compound & system & theory & net spin on the atom (in its Voronoi cell) [electrons] & net s spin on the atom (in its PAW sphere) [electrons] & net p spin on the atom (in its PAW sphere) [electrons] \\
\hline
Si-I & vanadium substitutional, charge -1, spin 1, about Td symmetry, nucleus: Si with 4 Si at 2.35 to 2.36 Å, 5.95 Å from the atom with the most spin, mean of 12 alike & HSE06 & -0.004 & -0.001 & -0.001 \\